Calculated properties

## AgAuIn₂O₄ (P-6m2, #187)
GGA-PBEsol results
a: 3.296 Å
c lattice constant: 12.45 Å
density: 8.486 g/cm^3
mean nearest-neighbour distance: 2.081 Å
shortest interatomic distance d_min: 2.033 Å

## pyrite-type OsSe₂, neutral Os-on-Se antisite defect (Os_Se), 24-atom cell
rev-vdW-DF2 results
remark: doubtful
DOS near E_F (about ±0.4 eV): 0.256 states/eV per atom